DFT results

crystal & system & method & remark & result \\
\hline
α-cristobalite SiO$_2$(101) with 4.9 Q3 silanols (single Si-OH) per nm² & reaction O-Ni(C5H5)* + H2O → O-Ni(OH)* + CpH (co-reactant's ligand exchange; following O-H* + NiCp2 → O-Ni(C5H5)* + CpH; the grafted Ni is bonded to one O of the surface), 1.63 nm² surface cell & rev-vdW-DF2//r2SCAN+rVV10 & r2SCAN+rVV10 missed its lab check on barriers; a higher saddle may lie on the way & activation barrier relative to the adsorbed state 1.49 eV; apparent activation energy (TS relative to the separated reactants) 0.86 eV; barrier for the back reaction of the adsorbed products 0.47 eV; ΔE‡_overall, largest rise from any state to a subsequent one, desorption step included 1.59 eV \\
amorphous HfO$_2$ with 6.7 F atoms/nm² & surface Hf atom (bonded to 6 O, and to Cl of the adsorbate; 4.0 Å below the adsorbate-free surface's top heavy atom) beside intact adsorbed Cl2, coverage = 0.84/nm2 & HSE06 ΔSCF on r2SCAN+rVV10 geometries & its lab check passed, but had no case like this; one small patch, and a learned potential made the glass; the surface is metastable, as it has a lower form; its calibration, in a metal, may not carry over; less sure for a transition metal in a compound & Hf 4f7/2 core ionization energy (relative to the vacuum level of the surface with no adsorbate, calibrated using one experimental peak) 21.88 eV \\